DFT results

Crystal & Symmetry & System & Theory & Remark & Result \\
\hline
MgPbSSe & P$\bar{6}$m2, No. 187 & (11$\bar{2}$0) facet, 6.0 Å film & GW (G0W0 from PBEsol) & - & calculated electronic band gap 1.70 eV \\
Zr$_{3}$GeO$_{8}$ & P$\bar{4}$3m, No. 215 & - & SevenNet-l3i5 (machine-learned potential) & doubtful: the cell and its end members may not have kept one structure & mixing energy relative to GeO$_{2}$ and ZrO$_{2}$ in the Pbcn structure -47.25 meV/atom \\
Pb$_{2}$O$_{3}$ (lead sesquioxide) & P2$_{1}$/c, No. 14 & (001) facet, 7.2 Å film & hybrid DFT (HSE06) & - & calculated electronic band gap 2.00 eV \\
FeAs$_{2}$O & Pmc2$_{1}$, No. 26 & neutral V$_{O}$, 32-atom cell & GW (G0W0 from r2SCAN) & - & calculated largest gap near E$_{F}$ 0.778 eV; calculated energy gap between occupied and unoccupied states 0.778 eV \\
ZnGa$_{2}$Se$_{4}$ (zinc gallium selenide) & P$\bar{4}$2m, No. 111 & Al$_{Ga}$, 1 in 8 & DFT (r2SCAN) & - & lattice parameter along the a axis 5.461 Å; lattice parameter c 5.631 Å; mean distance between the dopant and its 4 nearest neighbours 2.411 Å; relative change in mean atomic volume -0.046 % \\
hafnium tungsten titanium oxide HfW$_{2}$TiO$_{8}$ & Immm, No. 71 & (001) facet, 6.9 Å film & hybrid DFT (HSE06) & doubtful: it includes the strain energy of another functional's geometry & surface energy 0.96 J m-2 \\
Co-Pt compound CoPt$_{3}$ & P4/mmm, No. 123 & (110) facet, 7.7 Å film & MS-PBEl & doubtful & magnetic moment per atom 0.65 Bohr magnetons per atom \\
CeCoGeH & - & (100) film, about 10 Å thick, with La for the outermost Ce & hybrid DFT (HSE06) & - & E$_{vac}$ − E$_{F}$ 3.09 eV \\